[r2SCAN+rVV10] C12H8Eu2N4O14 in #15: electron affinity of an isolated layer = 5.99 eV, net moment μ_net of the free-standing layer = 6 μB per formula unit, layer thickness z_max − z_min from atomic coordinates = 10.94 Å, bulk interlayer spacing = 10.21 Å, shortest interatomic distance between layers = 1.72 Å
[r2SCAN with HSE06 band edges] Cu2HgSnSe3S in #8, H interstitial (H_i), under the most favorable growth conditions for the defect: defect formation energy of the +1 charge state for E_F at the valence band edge = 0.87 eV, defect formation energy of the 0 charge state for E_F at the valence band edge = 1.27 eV
[r2SCAN with HSE06 band edges] orthorhombic beryllium silicon nitride, N self-interstitial (N_i), under the most favorable growth conditions for the defect: defect formation energy of the -3 charge state for E_F at the valence band edge = 21.43 eV
[r2SCAN+rVV10 with HSE06 band edges] Cu2MgSnTe4 in #121, Cu vacancy (V_Cu), under the most favorable growth conditions for the defect: formation energy ΔE_f with the Fermi level at the center of the bandgap = 0.21 eV
[r2SCAN+rVV10 with HSE06 band edges] AsSF in #11, N-on-S substitution (N_S), under the most favorable growth conditions for the defect (remark: further charges may be stable): formation energy ΔE_f with the Fermi level at the center of the bandgap = 2.54 eV
[r²SCAN] diamond-cubic silicon, Li_i migration, singly positive: E_m (3D) = 0.65 eV
[r2SCAN+rVV10] Bi(TeO3)I in P21/c: electron affinity of an isolated layer = 3.62 eV, layer thickness z_max − z_min from atomic coordinates = 6.55 Å, bulk interlayer spacing = 8.80 Å, shortest interatomic distance between layers = 3.71 Å
[r2SCAN+rVV10 with HSE06 band edges] rubidium cadmium chloride in #62, Ag-on-Cd substitution (Ag_Cd), under the most favorable growth conditions for the defect: formation energy ΔE_f with the Fermi level at the center of the bandgap = 0.28 eV
[HSE06] Nd2Ti2O5S2 in #139, Nd on the Ti site (Nd_Ti) (remark: 4f levels left out): trap level E_t − E_v (0/-) = 0.00 eV, trap depth E_c − E_t (0/-) = 2.03 eV
[HSE06] CsPO2S in P-1, (001) surface, ending in S over Cs, from the bulk band edges: E_vac − E_VBM = 6.29 eV
[HSE06] BaNd2NiO5 in Immm, (010) surface, ending in 2 O over BaNd2NiO, from the bulk band edges (remark: 4f levels left out): CBM depth below vacuum = 2.53 eV
[r2SCAN+rVV10] MgxZn1−xTe (x = 0.5) in #186, statistically disordered mixed crystal: formation energy from the elements = -0.76 eV/atom
[r²SCAN] Ti5Ga4 in P63/mcm, (0001) surface, ending in 2 Ti (out of Ti2Ga) over Ti3Ga3: work function = 3.30 eV
[r2SCAN+rVV10] SnBiAs in #12: bulk interlayer spacing = 12.18 Å, shortest interatomic distance between layers = 3.33 Å
[r2SCAN with HSE06 band edges] In2MoO6 in P42/mnm, interstitial H, in the growth that favours it most (remark: further charges may be stable; Its formation energy is below zero at every Fermi level, so either the crystal takes up this defect in bulk, or a competing phase that would limit it isn't listed): defect formation energy of the +1 charge state for E_F at the valence band edge = -2.48 eV, defect formation energy of the 0 charge state for E_F at the valence band edge = -0.34 eV
[r²SCAN] LaZnSn(0001) surface in #194, terminated by La over Zn: work function = 3.00 eV